First-principles data

Formula; Symmetry; Functional; Spin-splitting energy ΔE (VB) [meV]; α (VB spin splitting) [eV Å]; SOC-induced conduction-band spin splitting [meV]; Linear spin-splitting coefficient of the conduction band [eV Å]
Cu₃VTe₃S; #160; r2SCAN+SOC; 11; 0.33; 0.00; 0.06